First-principles data

Task: estimate the r2SCAN+rVV10 result for an isolated slab with 6 metal-atom layers built from bulk ferroelectric Pca21 HfO2 in the (001) orientation (polar axis c, 1×2 cell, with 2 × (OH⁻ added on the positive face and H⁺ added on the negative face), doped with 2 N for O and 1 O vacancy per 52 Å² cell, dopants in the outermost cation layer at the polarization's positive face) (remark: not checked against measurements; includes a lasting rearrangement of the host).
Answer: minimum N–oxygen vacancy separation 5.01 Å, d_min(N–N) 3.50 Å, shortest distance from O vacancy to N 3.99 Å and mean Δ(bond vector) far from dopants 0.01 Å